First-principles data

compound; space group; system; theory; remark; strain normal to the (001) plane [%]
Ru5Cu2Al7; P4/mmm, no. 123; +0.8% biaxial strain in the (001) plane; r2SCAN; -; -0.593
T-phase BiFeO3; -; -1.6% biaxial strain in the (001) plane; rev-vdW-DF2; -; 1.967
Mg4CuO5; I4/mmm; -1% biaxial strain in the (001) plane; PBEsol; -; 0.829
Si2CGe; P-4m2; -1% biaxial strain in the (001) plane; PBE; -; 0.650
In2PAs; P-4m2, no. 115; +1.2% biaxial strain in the (001) plane; PBEsol; -; -1.317
MnFe; P4/nmm, no. 129; +1.5% biaxial strain in the (001) plane; PBEsol; -; -1.901
LaGdCuO4; I4mm, no. 107; -1.5% biaxial strain in the (001) plane; PBE; -; 0.874
LaFe2P2; I4/mmm, no. 139; +1.6% biaxial strain in the (001) plane; PBE; -; -2.260
rutile-type WO2; -; +3% biaxial strain in the (001) plane; LDA; -; -1.530
NbP; I41md, no. 109; -1% biaxial strain in the (001) plane; PBEsol; -; 1.068
NdFeSi; P4/nmm, no. 129; -3% biaxial strain in the (001) plane; PBE; -; 3.411
RhCuAl2; P4mm, no. 99; +1% biaxial strain in the (001) plane; PBE; doubtful; -0.760
RuO2; P42/mnm; +2.4% biaxial strain in the (001) plane; PBEsol; -; -1.901
CsAgO; I4/mmm, no. 139; +1% biaxial strain in the (001) plane; PBE; -; -0.737
Ti2CN; P4/mmm; +2% biaxial strain in the (001) plane; PBEsol; -; -0.786
HfTi6N7; I4/mmm, no. 139; -1% biaxial strain in the (001) plane; r2SCAN; -; 0.463
Al4AsSb3; I-42m, no. 121; +1.2% biaxial strain in the (001) plane; PBEsol; -; -1.234
MoGeSi; I4mm, no. 107; +2.4% biaxial strain in the (001) plane; PBEsol; -; -0.902
MnFeCo3Ni3; P4mm, no. 99; +2.25% biaxial strain in the (001) plane; PBEsol; -; -2.486
InGa3N4; P-4m2; +1.2% biaxial strain in the (001) plane; PBEsol; -; -1.382
RuCoAl2; P4/mmm, no. 123; -2.4% biaxial strain in the (001) plane; r2SCAN; -; 2.047
MgTaNbO6; P42nm, no. 102; +0.75% biaxial strain in the (001) plane; PBEsol; -; -0.455
HfZrO4; P-4m2, no. 115; -1.2% biaxial strain in the (001) plane; PBE; -; 0.539
Sc2Pd3Al3; P-4m2, no. 115; +1.5% biaxial strain in the (001) plane; PBEsol; -; -1.856